HISS run on hydrogen interstitial near the heterointerface of an amorphous ZrO2 film on amorphous Al2O3, host a-Al2O3, depth from interface 1: 0.6 Å, bonded neighbors: 1 O at q = +1, 1 Al and 1 Zr at q = -1 (remark: one site in one model; the H stays a proton, with its electrons on the stack's own atoms; the same calculation in HSE06 missed its lab check) finished: effective Hubbard correlation energy U of the defect at charge 0 = -1.83 eV
HSE06 run on O interstitial in amorphous In-Ga-Zn-O (In:Ga:Zn = 3:1:1), site with a peroxide configuration at q = 0, O–Ga = 1.89 Å and O–In = 2.23 Å on one O, O–Zn = 2.03 Å and O–In = 2.24 Å on the other (remark: a learned potential made the glass; not checked against measurements, and a related check on crystals missed; a single hole may be bound too weakly; one site in one model) finished: effective correlation energy U = -1.28 eV
r²SCAN run on N on O's site in amorphous InGaZnO4, at an O site originally bonded to Ga at 1.85 Å, Zn at 2.05 Å, In at 2.16 Å, In at 2.55 Å (remark: a learned potential made the glass; not checked against measurements, and a related check on crystals missed; a single hole may be bound too weakly; one site in one model) finished: effective correlation energy U = 0.28 eV
HSE06 run on O vacancy near the interface of SiO2 on both polar faces of 4H-SiC, 2.5 Å deep in a-SiO2 on C-face 4H-SiC (000-1), interface 2, 2 Si neighbours (remark: one site in one model; this method missed its lab check) finished: effective Hubbard correlation energy U of the defect at charge +1 = -1.01 eV, effective Hubbard correlation energy U of the defect at charge 0 = 3.75 eV, effective Hubbard correlation energy U of the defect at charge -1 = 0.42 eV
HSE06 run on interstitial H near the interface of orthorhombic Hf0.5Zr0.5O2(100) on amorphous SiO2, 4.0 Å into the orthorhombic Hf0.5Zr0.5O2 from interface 2, bonded to 1 O at charge +1, bonded to 2 Hf + 1 Zr at charge -1 (remark: one site in one model; the H stays a proton, with its electrons on the stack's own atoms; this method missed its lab check) finished: effective Hubbard correlation energy U of the defect at charge 0 = -2.01 eV
r²SCAN run on O interstitial in amorphous In-Ga-Zn-O (In:Ga:Zn = 4:1:1), site geometry at q = 0: peroxide, O(1)–In 2.21, 2.24 Å, O(2)–In 2.16, 2.19, 2.36 Å (remark: a learned potential made the glass; not checked against measurements, and a related check on crystals missed; a single hole may be bound too weakly; one site in one model; includes a lasting rearrangement of the glass) finished: effective correlation energy U = -0.32 eV
r²SCAN run on an O vacancy near the interface of Al2O3 on 4H-SiC(0001), 1.8 Å into the amorphous Al2O3 from interface 2, the C face, (000-1), of 4H-SiC against Al2O3, at a site bonded to 3 Al (remark: one site in one model; includes a wider rearrangement of the stack; not converged with the cell's size; a lower structure may be missing; the same calculation in HSE06 missed its lab check) finished: effective Hubbard correlation energy U of the defect at charge +1 = 0.38 eV
r²SCAN run on self-trapped holes (a peroxide at charge +2) in amorphous In-Ga-Zn oxide (In:Ga:Zn = 1:4:1), on atoms within a few Å of an O site at the top of the valence band, originally bonded to Ga at 1.82 Å, Ga at 1.91 Å, In at 2.10 Å (remark: a learned potential made the glass; not checked against measurements, and a related check on crystals missed; a single hole may be bound too weakly; one site in one model; includes a lasting rearrangement of the glass; the holes would rather be in the valence band) finished: effective correlation energy U = -0.47 eV
r²SCAN run on nitrogen-on-oxygen substitutional defect in amorphous indium-gallium-zinc oxide (In:Ga:Zn molar ratio of 2:1:3), at an O site originally bonded to Ga at 1.86 Å, Zn at 1.95 Å, Ga at 1.95 Å (remark: a learned potential made the glass; not checked against measurements, and a related check on crystals missed; a single hole may be bound too weakly; one site in one model) finished: effective correlation energy U = -0.22 eV
r²SCAN run on a-In-Ga-O (In:Ga = 1:1) containing an O_i defect, site with a peroxo group for q = 0, binding Ga (1.90 Å) and two In (2.18, 2.53 Å) through one O, and two In (2.13, 2.43 Å) through the other (remark: a learned potential made the glass; not checked against measurements, and a related check on crystals missed; a single hole may be bound too weakly; one site in one model) finished: effective correlation energy U = -0.12 eV
r²SCAN run on O interstitial in amorphous In-Ga-Zn-O (In:Ga:Zn = 1:3:6), peroxo species when q = 0, r(O–Zn) = 1.92, 1.95, 2.24 Å and, for the partner atom, r(O′–Zn) = 1.98, 2.10 Å (remark: a learned potential made the glass; not checked against measurements, and a related check on crystals missed; a single hole may be bound too weakly; one site in one model; includes a lasting rearrangement of the glass) finished: effective correlation energy U = -0.32 eV
r²SCAN run on Ga vacancy near the interface of Al2O3 on GaN(0001), interface 1: Ga-polar GaN(0001) against Al2O3, site 6.1 Å into GaN with 4 N neighbours (remark: one site in one model; the same calculation in HSE06 missed its lab check) finished: effective Hubbard correlation energy U of the defect at charge -1 = 0.37 eV
HISS run on near-interface sulfur vacancy in the hBN/monolayer MoS2 heterostructure, 1.5 Å into monolayer MoS2 from interface 2, site bonded to 3 Mo (remark: one site in one model; includes a wider rearrangement of the stack; not converged with the cell's size; a broken-symmetry spin state; the same calculation in HSE06 missed its lab check) finished: effective Hubbard correlation energy U of the defect at charge 0 = 1.15 eV, effective Hubbard correlation energy U of the defect at charge -1 = 0.90 eV
HISS run on nitrided SiO2/Si(110), Si dangling bond (backed by three Si, a centre of the Pb family) near the interface, located in Si, interface 1 at a distance of 0.8 Å (remark: one site in one model; the same calculation in HSE06 failed its lab check) finished: effective Hubbard correlation energy U of the defect at charge 0 = 1.13 eV
HSE06 run on trivalent germanium bonded to three other Ge atoms near the Ge(001)/GeO2 interface (nitrided GeO2), located in Ge, interface 2 at a distance of 0.9 Å (remark: one site in one model; this method failed its lab check on Si and SiC) finished: effective Hubbard correlation energy U of the defect at charge 0 = 0.40 eV
HISS run on substitutional nitrogen impurity (N_O) in an amorphous oxide of Ga and Zn in the atomic ratio 1:5, in place of an O atom that was bonded to four Zn atoms at 1.90, 1.95, 1.99 and 2.06 Å (remark: a learned potential made the glass; not checked against measurements, and a related check on crystals missed; a single hole may be bound too weakly; one site in one model) finished: effective correlation energy U = 0.68 eV
TASK run on an O vacancy near the interface of amorphous ZrO2 on amorphous SiO2, 2.7 Å into the amorphous ZrO2 from interface 1, at a site bonded to 3 Zr (remark: one site in one model; includes a wider rearrangement of the stack; not converged with the cell's size; a lower structure may be missing; the same calculation in HSE06 missed its lab check) finished: effective Hubbard correlation energy U of the defect at charge +1 = 0.25 eV
HISS run on N on O's site in amorphous In-Ga oxide (In:Ga = 1:2), at an O site originally bonded to Ga at 1.78 Å, In at 2.05 Å, In at 2.12 Å (remark: a learned potential made the glass; not checked against measurements, and a related check on crystals missed; a single hole may be bound too weakly; one site in one model; includes a lasting rearrangement of the glass) finished: effective correlation energy U = 2.42 eV
r²SCAN run on self-trapped holes (a peroxide at charge +2) in amorphous In-Ga-Zn oxide (In:Ga:Zn = 3:2:1), on atoms within a few Å of an O site at the top of the valence band, originally bonded to In at 2.01 Å, In at 2.04 Å, In at 2.11 Å (remark: a learned potential made the glass; not checked against measurements, and a related check on crystals missed; a single hole may be bound too weakly; one site in one model) finished: effective correlation energy U = -0.10 eV
TASK run on V_O defect in the interface region of a-HfO2 on a-InGaZn4O7, mixed Ga/In/Zn coordination (1/1/2), 6.6 Å inside a-InGaZn4O7 from interface 2 (remark: one site in one model; a lower structure may be missing; the same calculation in HSE06 missed its lab check) finished: effective Hubbard correlation energy U of the defect at charge +1 = -1.22 eV
HSE06 run on interstitially incorporated O2 molecule in amorphous indium-zinc oxide (In:Zn molar ratio of 1:2), at a site beside a void where it rests at charge 0 as a triplet O2 molecule, with O bonded to In at 2.52 Å, In at 2.55 Å, and O bonded to Zn at 2.49 Å (remark: a learned potential made the glass; not checked against measurements, and a related check on crystals missed; one site in one model; includes a lasting rearrangement of the glass) finished: effective correlation energy U = 0.07 eV
HISS run on oxygen interstitial near the heterointerface of an amorphous HfO2 film on amorphous InGaZnO4, 1.8 Å into the amorphous HfO2 from interface 1, bonded to 3 Hf at charge +2, bonded to 1 Ga + 2 Hf + 1 In at charge -2 (remark: one site in one model; the defect moves or rebonds away from this site; its depth differs with its charge; the same calculation in HSE06 missed its lab check) finished: effective Hubbard correlation energy U of the defect at charge -1 = -2.04 eV
HISS run on a-In-Ga-O (In:Ga = 2:1) containing an O_i defect, at a site where it rests at charge 0 as a peroxide ion, with O bonded to Ga at 1.98 Å, In at 2.30 Å, In at 2.32 Å, and O bonded to Ga at 2.13 Å, In at 2.13 Å (remark: a learned potential made the glass; not checked against measurements, and a related check on crystals missed; a single hole may be bound too weakly; one site in one model) finished: effective correlation energy U = -1.01 eV
HSE06 run on interstitial oxygen in amorphous In2O3, at a site where it rests at charge 0 as a peroxide ion, with O bonded to In at 2.20 Å, In at 2.49 Å, In at 2.58 Å, In at 2.65 Å, and O bonded to In at 2.21 Å, In at 2.27 Å, In at 2.31 Å (remark: a learned potential made the glass; not checked against measurements, and a related check on crystals missed; a single hole may be bound too weakly; one site in one model) finished: effective correlation energy U = -0.95 eV